Simulation summary

| compound | symmetry | method | energy of formation [eV/atom] |
|---|---|---|---|
| manganese disilicide | P6₂22, hexagonal | DFT (PBEsol) | -0.39 |